Calculated properties

Nb3BiNa11KO16 (space group #8)
functional: r²SCAN
density: 4.19 g/cm³
energy above competing phases: 22 meV/atom
cohesive energy: 4.68 eV/atom

V5Ag8Na2Rb5O20 (space group #82)
functional: r2SCAN+rVV10
density: 5.14 g/cm³
energy above competing phases: 20 meV/atom
cohesive energy: 4.62 eV/atom

As2O5 (space group #15)
functional: r²SCAN
density: 4.75 g/cm³
energy above competing phases: 31 meV/atom
cohesive energy: 4.03 eV/atom
lab value: As2O5 (P212121): cohesive energy = 4.0329 eV per atom (0 K); As2O5 (phase not stated): density = 4.32 g/cm³ (amorphous powder)

CsRh10Al8Te2 (space group P4/mmm)
functional: r²SCAN
density: 7.69 g/cm³
energy above competing phases: 4 meV/atom
cohesive energy: 5.24 eV/atom
states at Fermi level: 0.31 per eV per atom

Cd2Cu6Sc2Ba3O5 (space group #25)
functional: r²SCAN
density: 6.36 g/cm³
energy above competing phases: 77 meV/atom
cohesive energy: 4.69 eV/atom
states at Fermi level: 0.24 per eV per atom

InY7N7 (space group #139)
functional: r²SCAN
density: 5.86 g/cm³
energy above competing phases: 39 meV/atom
cohesive energy: 6.11 eV/atom
states at Fermi level: 0.07 per eV per atom

CuSi2N3 (space group #36)
functional: r2SCAN+rVV10
density: 4.56 g/cm³
energy above competing phases: 126 meV/atom
cohesive energy: 5.61 eV/atom

Zr2N2Po (space group #15)
functional: r²SCAN
density: 7.18 g/cm³
cohesive energy: 6.16 eV/atom